Bi$_{3}$SbSe$_{3}$ (P2$_{1}$/m), substitutional Ge on the Bi site (Ge$_{\mathrm{Bi}}$) (next to 1 Sb and 5 Se), 1 in 12 by HSE06 (remark: doubtful: it includes the strain energy of another functional's geometry) → substitutional energy 0.9 eV